| formula | space group | case | functional | remark | result |
|---|---|---|---|---|---|
| SiCl3I adspecies on the Si-terminated (011) surface of PtSi (cell axes b < a < c) | - | - | r2SCAN+rVV10//rev-vdW-DF2 | the same calculation in rev-vdW-DF2 missed its lab check on binding energies | adsorption free energy in the harmonic approximation at 200 °C and 10 Pa 0.75 eV; adsorption free energy in the harmonic approximation at 300 °C and 10 Pa 1.00 eV; adsorption free energy in the harmonic approximation at 400 °C and 10 Pa 1.25 eV |
| adsorbate-free monoclinic WO3(001) surface | - | ordered monolayer of the amine C18H39N (R-NH2 → RNH2*, R = octadecyl), coverage 1.84 molecules nm⁻², 1 per surface cell | rev-vdW-DF2 | this kind of calculation missed its lab check; such tilts were far too large | polar angle of the tail axis measured from the substrate normal 71 degrees |
| Si-terminated fluorite CoSi2(111) with a flat, clean surface | - | cleaved so that the top layer lies 0.77 Å above the next layer, (Co), 1×1 cell | r²SCAN | - | Δd_12 -15.1 % |
| amorphous 5:1:3 indium-gallium-zinc oxide | - | In atom (neighbours O at 2.06, 2.09, 2.13, 2.19 and 2.34 Å; nearest metal Zn at 3.13 Å; 4.54 Å from the defect) at an O vacancy (charge +1; the missing O was bonded to 2 In and 2 Zn; nearest metals Zn at 2.0 Å, Zn at 2.0 Å, In at 2.5 Å, In at 2.7 Å and Zn at 2.8 Å) | LAK on r2SCAN geometries | a learned potential made the glass; it may ionize in a larger cell; this form is never the stable one in HSE06 | l = 0 component of the spin population in the atom's PAW augmentation sphere 0.004 electrons; n_p↑ − n_p↓ within the atomic PAW sphere 0.001 electrons; local d spin magnetization in the PAW sphere 0.001 electrons |
| gas-phase dissociative ionization e⁻ + SnCl4(OMe2) → SnCl3(OMe2)⁺ + Cl + 2 e⁻ | - | - | ωB97M-V//ωB97X-D3(BJ) | not checked against measurements | 0 K thermochemical limit for the reaction 10.38 eV |
| MgAlSi | Pnma | (010) top surface, current in that plane and perpendicular to [100], single crystal with fully diffuse surfaces | r2SCAN + a Boltzmann size-effect model | not checked against measurements; its bulk resistivity comes from a calculation that missed its lab check | resistivity of a 5 nm wide square wire at 295 K 34.4 μΩ·cm; resistivity of a 10 nm wide square wire at 295 K 23.0 μΩ·cm; resistivity of a 20 nm wide square wire at 295 K 16.7 μΩ·cm |
| hydroxylated ZrO2(-111) in the monoclinic phase, with 4.5 bridging OH/nm² | - | reaction Zr(NMe2)4 → Zr(NMe2)3* + NMe2* (Zr(NMe2)4 = tetrakis(dimethylamido)zirconium) at a full inhibitor layer of acetic acid (bound by AcOH + OH* → C2H3O2* + H2O; 4.5 per nm²), less one molecule per cell,, A = 1.33 nm², P = 10 Pa | transition-state theory on r2SCAN+rVV10 | not checked against measurements; from a constrained structure, not a true saddle; in the adsorbed product the ligand only bridges to the surface; the product can fall back, so it assumes a further step that takes 1 s; with estimated vibrations | log10 of the net rate per site in s⁻¹ at 150 °C, for this reaction in the absence of competing ones -18.4; log10 of the net rate per site in s⁻¹ at 250 °C, for this reaction in the absence of competing ones -19.0; log10 of the net rate per site in s⁻¹ at 350 °C, for this reaction in the absence of competing ones -19.3 |
| Si(100)-(2×1), with one H on each dimer atom | - | acetic acid adsorbed, 1.18 nm² cell | transition-state theory on r2SCAN+rVV10 | not checked against measurements | decadic logarithm of the molecular desorption rate constant in s⁻¹ at 150 °C 12.8 |
| gaseous FeCpH(CO)2⁻ | - | doublet, anion of: dicarbonyl(cyclopentadienyl)hydridoiron | ωB97X-D3(BJ) | - | smallest C–Fe–H bond angle 84 degrees; largest C–Fe–H bond angle 85 degrees; angle at Fe between the Cp ring center and H 123 degrees |
| reaction Rh(C2H4)2(acac)* + O* → Rh(CH3C(O)CHC(CH2)O)(C2H4)2* + OH* on Rh(111) | - | acac: acetylacetonate | harmonic transition-state theory on RPBE//rev-vdW-DF2 | - | base-10 logarithm of the per-site forward rate constant in s⁻¹ at 200 °C and unit coverages 3.0; base-10 logarithm of the per-site forward rate constant in s⁻¹ at 300 °C and unit coverages 4.7; base-10 logarithm of the per-site forward rate constant in s⁻¹ at 400 °C and unit coverages 6.0; common logarithm of the rate constant of the back reaction in s⁻¹ per site, at 300 °C and unit coverages 4.1 |
| SiO2 on polar GaN surfaces | - | Ga atom (bonded to 4 N at 1.94 to 1.97 Å; 4.9 Å from the defect's centre; 5.9 Å into the GaN from the interface at the Ga face (0001) of GaN) at interstitial H (charge -1; 5.2 Å into the GaN from the interface at the Ga face (0001) of GaN) in a stack | HSE | one small model of the interface | ground-state Ga partial charge from intrinsic atomic orbitals 0.86 e |
| splitting of Al(C2H5)2(CH3)* into Al(C2H5)(CH3)* and C2H5* on the Al3Ta(110) surface with aluminum as the outermost layer | - | - | harmonic transition-state theory on rev-vdW-DF2 | this method missed its lab check on barriers | log10 of the forward rate constant in s⁻¹ at 200 °C 10.6; log10 of the forward rate constant in s⁻¹ at 300 °C 11.1; log10 of the forward rate constant in s⁻¹ at 400 °C 11.4; common logarithm of the rate constant of the back reaction in s⁻¹ per site, at 300 °C and unit coverages 10.2; reactive sticking coefficient at 300 °C (log10) 0.0 |
| single gas-phase pair of neutral W atoms | - | lowest state found, head-on (180° c.m. scattering), c.m. energies | scalar-relativistic r2SCAN | not checked against measurements | apsis of the collision at 300 eV 0.975 angstrom; apsis of the collision at 1000 eV 0.756 angstrom; apsis of the collision at 3000 eV 0.577 angstrom |
| Si(001)-(2×1):H with rebonded SB steps | - | reaction Cl(g) + H* → HCl(g) (abstraction by a radical) at a surface Si atom that is rebonded to a step, 4.73 nm² slab cell | HSE06-D3(BJ)//r2SCAN+rVV10 | r2SCAN+rVV10 missed its lab check on barriers; no saddle was found; the barrier from the intact adsorbed state is unknown; the path is probably at a poor site | energetic span δE, max(E_j − E_i) with state j after state i, desorption included 0.26 eV |
| loss of one H atom from adsorbed AlH2 to the Cu(111) surface, leaving AlH* and H* | - | - | rev-vdW-DF2 | this method puts whole depositions too far uphill | reaction energy E_rxn, non-interacting separate adsorbates -0.16 eV |
| amorphous In-Ga-Zn oxide (In:Ga:Zn = 1:3:2) | - | Zn atom (neighbours O at 1.90, 1.91 and 2.00 Å; H at 1.85 Å; nearest metal Zn at 2.74 Å; 1.66 Å from the defect) at an O vacancy holding two H (charge +1; as one H on metal and a hydroxyl; the missing O was bonded to 2 Ga and 2 Zn; nearest metals Zn at 1.7 Å, Ga at 1.9 Å, Ga at 2.3 Å, Zn at 2.5 Å and Ga at 3.4 Å) | r²SCAN | a learned potential made the glass; it may ionize in a larger cell; this form is never the stable one in HSE06 | l = 0 component of the spin population in the atom's PAW augmentation sphere 0.029 electrons; n_p↑ − n_p↓ within the atomic PAW sphere 0.030 electrons; local d spin magnetization in the PAW sphere 0.011 electrons |
| a free-standing (011) film of 8 cation layers cut from monoclinic (P21/c) Hf0.5Zr0.5O2 | - | Hf and Zr in alternate planes, at +1.5% biaxial strain, bare | r2SCAN+rVV10 | not checked against measurements | average bond length d_avg in cation layer 7 counted from the side where the vacuum level is higher 2.129 angstrom; average bond length d_avg in cation layer 8 counted from the side where the vacuum level is higher 2.071 angstrom |
| an N vacancy near the interface of SiO2 on Si3N4 | - | 5.0 Å into the amorphous Si3N4 from interface 2, at a site bonded to 3 Si | HSE | one site in one model | total spin magnetisation in charge state -2 1 μ_B; d_min(Si–Si) across the vacancy, q = -2 2.37 angstrom; Hirshfeld spin population of the most spin-polarized atom, Si, charge state -2 0.21 μ_B |
| AlN(10-10), with one NH2 on each top Al and one H on each top N | - | band of the N-H stretch of weakly hydrogen-bonded NH bonded to Al and Si (one mode per cell) at the reacting site after the step N-H* + SiMe3(NMe2) → N-SiMe3* + HNMe2, 0.9 nm² cell | rev-vdW-DF2 | the product may have lower forms | harmonic frequency 3286 cm⁻¹ |
| the reaction TaCl* + H* → Ta* + HCl* on Si-terminated TaSi2(10-12) | - | - | r2SCAN+rVV10//rev-vdW-DF2 | this method puts whole depositions too far uphill | reaction energy E_rxn, non-interacting separate adsorbates 2.98 eV |
| Al + Cs system (two neutral atoms in free space) | - | lowest state found, referenced to the free atoms | scalar-relativistic Hartree-Fock | not checked against measurements | interaction energy at a separation of 0.6 Å 804.9 eV; interaction energy at a separation of 0.7 Å 496.0 eV; interaction energy at a separation of 0.8 Å 311.6 eV; interaction energy at a separation of 0.9 Å 205.0 eV; interaction energy at a separation of 1 Å 141.8 eV; interaction energy at a separation of 1.1 Å 101.9 eV |
| fcc Ir(110) surface with one Cl adatom per surface cell | - | slab supercell with a 125 Å² surface area per side | r²SCAN | - | mean Ir-Cl nearest-neighbour distance for bonds between added atoms and the substrate 2.38 angstrom |
| 3C-carborundum | - | Au_{Si} defect, neutral defect with 3 unpaired electrons, concentration 1 × 10²⁰ cm⁻³, T = 300 K, RTA | PBEsol (partly with r2SCAN force constants) + T-matrix and Boltzmann transport | the same calculation in r2SCAN missed its lab check; leaves out scattering by the defect's spin or reorientation; from a small supercell, whose images affect the defect strongly | cut-off frequency below which phonon modes account for 50% of the lattice heat conduction 6.1 THz; phonon MFP at 50% thermal conductivity accumulation 110 nm |
| amorphous 2:1:3 indium-gallium-zinc oxide | - | O atom (bonded to 2 In and 2 Zn at 1.90 to 2.25 Å), quenched structure 1, no defects | r2SCAN with semicore states | such values missed their lab check; a learned potential made the glass | ¹⁷O quadrupolar coupling constant C_Q 1.32 MHz |
| nickel monosilicide | Pnma, no. 62 | random substitution of silicon by carbon, 3.1 defects per 100 lattice sites, i.e. 6% of the Si sublattice | GGA-PBEsol | - | root mean square deviation (RMSD) of atomic positions from the lattice sites 0.13 angstrom; largest principal strain against the perfect crystal at equal volume (in any cell, uncertain by up to 2 points) 1.0 % |
| an extra Cu atom in amorphous LaAlO3 | - | charge +1, mean over cells | HSE06 on r2SCAN geometries | not checked against measurements; a learned potential made the glass | activation barrier for moving 10 Å from the ground-state site 1.74 eV |
| β-Si3N4(0001) with 6.0 NH2/nm² and 6.0 NH/nm² | - | band of the free N-H stretch of weakly hydrogen-bonded NH2 bonded to Hf and Si (one mode per cell) at the reacting site before the step N-HfCl3* + NH3 → N-HfCl2(NH2)* + HCl (earlier: HfCl4 binds at N-H and loses Cl as HCl), lateral cell size 1.5 nm² | GGA-PBEsol | - | bond length averaged over the stretching bonds 1.029 angstrom |
| titanium disilicide | Fddd, no. 70 | Ga_{Si} defect | r²SCAN | not checked against measurements | solution energy of Ga relative to bulk Ga and bulk Si 0.47 eV |
| gallium monoarsenide | F-43m, no. 216 | substitutional Al solute on the Ga site at a coherent (111) twin boundary, rotation twin, q = 0 | r2SCAN (VASP) | - | Bader charge on Al at the site closest to the fault plane 2.0 e; minimum Al–As separation for the site nearest the fault plane 2.455 angstrom; distance of the Al atom from its nominal position when occupying the site nearest the fault plane 0.00 angstrom; Bader charge of Al far from the fault 2.0 e; shortest Al–As bond length far from the fault 2.454 angstrom; off-center displacement of Al far from the fault 0.00 angstrom |
| N(Si)2(Ga) dangling-bond defect near the interfaces of Si3N4 with the polar faces of GaN | - | 1.5 Å into the amorphous Si3N4 from interface 1, the Ga face, (0001), of GaN against Si3N4, total charge 0, reaction: N-H → bare N + H on a nearby anion | r2SCAN + transition-state theory with a kT/h prefactor | one path at one site in one model; not checked against measurements | log10 of the zero-point-energy-corrected forward reaction frequency in Hz (s⁻¹) at 125 °C 10.1; log10 of the zero-point-energy-corrected forward reaction frequency in Hz (s⁻¹) at 400 °C 11.5 |
| gas-phase dissociative ionization e⁻ + CoCp(CO)(NH3) → CoCp(NH3) + CO⁺ + 2 e⁻ | - | - | r2SCAN-D4//ωB97X-D3(BJ) | not checked against measurements; the double hybrid and the other functionals disagree; a ground state's spin is unsure | 0 K thermochemical limit for the reaction 15.49 eV |
| wurtzite AlN with 50% Y on the cation sublattice | - | fully relaxed, single Al24Y24N48 SQS | HSE06 on r2SCAN+rVV10 geometries | this method missed its lab check | calculated electronic band gap (counting any defect levels) 3.35 eV |